Computed values

We ran HISS on cubic ScNi (space group Pm-3m, No. 221) and found that its density of states within about 0.2 eV of the Fermi energy is 0.453 states/eV per atom and its average electron speed at the Fermi level is 8.917 10⁵ m/s.

We ran r2SCAN meta-GGA on monoclinic GeSi3C3Sn (space group Cm, No. 8) (+0.5% equibiaxial strain in (010)) and found that its first-shell Ge bond distance (max.) is 2.442 Å and its relative change in the (010) interplanar spacing is -0.206 %.